Computed values

Within PBEsol+U, Ir2BiAsS2 (space group P2_1, #4) is found to have a hole effective mass mh* harmonically averaged over directions of 0.445 m0.
Within WC, ordered Cd0.5Hg0.25Zn0.25Te (space group Cm, #8) (+3% shear strain between [001] and [010]) is found to have a hole effective mass mh* harmonically averaged over directions of 0.093 m0.
C10H12N4O5Se (space group P1) was studied in rVV10 (remark: doubtful: two programs disagree under rVV10), where its hole effective mass mh* harmonically averaged over directions equals 5.074 m0.
As2SeOBr2 (space group Pm, #6) was studied in r²SCAN+D3(BJ) (remark: doubtful: two programs disagree under rVV10), where its hole effective mass mh* harmonically averaged over directions equals 1.153 m0.
Within GGA-PBEsol, LaLuAl2O6 (space group R32, #155) is found to have a hole effective mass mh* harmonically averaged over directions of 0.935 m0.
Within TM, CaIn2S4 (space group R3m, #160) (remark: doubtful) is found to have a hole effective mass mh* harmonically averaged over directions of 1.625 m0.
Within r²SCAN, AgBiOSe (space group P4/nmm, #129) is found to have a hole effective mass mh* harmonically averaged over directions of 0.456 m0.
Within rVV10, C12H14N4O2 (space group P2_1/c, #14) (at 4.5 GPa) (remark: doubtful) is found to have a hole effective mass mh* harmonically averaged over directions of 6.199 m0.
Within GGA-PBEsol, ordered Na0.25Li0.75O (space group P-1, #2) (P-1 order with 56% unlike pairs) is found to have a hole effective mass mh* harmonically averaged over directions of 2.154 m0.
Within DFT-LDA, Al2ZnSnN4 (space group Pm) (on the lattice of Sc2ZnSnN4) is found to have a hole effective mass mh* harmonically averaged over directions of 0.515 m0.
MgCdSn2O4 (space group Pmm2) was studied in DFT-LDA (remark: doubtful), where its hole effective mass mh* harmonically averaged over directions equals 0.815 m0.
Within r²SCAN+D3(BJ), C4H9PO4S (space group Pc) (+3% uniaxial strain along [001], other dimensions held) is found to have a hole effective mass mh* harmonically averaged over directions of 1.905 m0, an E(ε) − E(0) of 0.626 meV per atom and a stress along the uniaxial loading direction (positive for tension) of 0.625 GPa.